According to r2SCAN ΔSCF on r2SCAN+rVV10 geometries, an O atom (in C7H7O; bonded to C, and to Si of the surface) of reacted benzaldehyde (turned into C7H7O (with H from the slab, on Si)) on Si(100)-(2×1) with two H atoms per dimer, one at each end (areal coverage of 0.85 per square nanometer) (remark: its lab check passed, but had no case like this; other products may be lower) has an E$_{B}$(O 1s) (adsorbate-free surface E$_{vac}$ = 0, calibrated to one experimental line) of 536.29 eV.
At the DFT (r2SCAN) level, an O vacancy holding one H in amorphous InGaZnO4 (charge -1, with H bonded to In at 1.72 Å, In at 2.12 Å, and 2.83 Å from the nearest O) (remark: a learned potential made the glass; this method's wavenumbers just missed their lab check) shows a harmonic ν$_{max}$ of H of 1799 cm-1 and a Bader net charge on hydrogen of -0.38 e.
According to ωB97X-D3(BJ), gaseous InH2(PH3)⁺ (singlet, cation of: dihydrido(phosphine)indium) has a distance from the indium centre to a ligand hydrogen atom of 1.675 Å, an In–P separation of 2.669 Å, a H-In-H bond angle of 151 degrees and a θ(H–In–P) of 104 degrees.
At the r2SCAN+rVV10 level, GaCl adsorbed on bare Cu(111) (coverage 1.14 per nm², intact) (remark: this method missed its lab check) shows a ΔE$_{ads}$ (negative means binding) of -1.88 eV.